Computed values

Within rev-vdW-DF2, the band of the Si-O stretch of O bonded to Hf and Si (mixed with the Hf-O stretch of O bonded to Hf and Si; one mode per cell) at the reacting site after the step O-HfCl3* + tBuOH → O-HfCl2(OtBu)* + HCl (earlier: HfCl4 binds at O-H and loses Cl as HCl) on SiO2(101) (α-cristobalite, 4.9 single silanols/nm²) (1.6 nm² cell) (remark: not checked against measurements; the product may have lower forms) is found to have an infrared intensity per cell for polarization perpendicular to the surface of 200 km/mol.
The band of the torsion of OH bonded to Si (2 modes per cell) at the reacting site before the step O-H* + MoO2Cl2 → O-MoO2Cl* + HCl on OH-functionalized Si(111) surface with one group bonded to each top-layer Si (1.2 nm² cell) was studied in PBEsol (remark: not checked against measurements; an idealized termination; less sure, as it couples to atoms that were held), where its infrared intensity per cell for polarization perpendicular to the surface equals 0.1 km/mol.
Within PBEsol, the band of the Hf-O stretch of O bonded to Hf and Mo (mixed with the Mo-Cl stretch of Cl bonded to Mo; one mode per cell) at the reacting site after the step MoCl5 → MoCl4* + Cl* on bare monoclinic HfO2(-111) (1.3 nm² cell) (remark: not checked against measurements; the product may have lower forms) is found to have an infrared intensity per cell for polarization perpendicular to the surface of 2.5 km/mol.
Within PBEsol, the band of the bend of NH bonded to two Si (mixed with the rock of CH3 bonded to N; antisymmetric Si-N stretch of NH bonded to two Si; one mode per cell) at the reacting site after the step N-H* + Hf(NMe2)4 → N-Hf(NMe2)3* + HNMe2 on amorphous Si3N4 with 4.3 NH2/nm² and 4.3 NH/nm² (1.2 nm² cell) (remark: not checked against measurements; one small patch, and a learned potential made the glass; the product may have lower forms; rough, from few k-points) is found to have a total in-plane IR intensity per cell (both components added) of 42 km/mol.
Within r²SCAN+rVV10, the band of the rock of CH3 bonded to C (the 3rd highest in wavenumber of 4 such; 2 modes per cell) at the reacting site before the step ZnEt* → Zn* + Et* (earlier: ZnEt2 dissociates at its bond to Et) on bare Ru(0001) (1.0 nm² cell) (remark: not checked against measurements) is found to have an infrared intensity per cell for polarization perpendicular to the surface of 0.1 km/mol.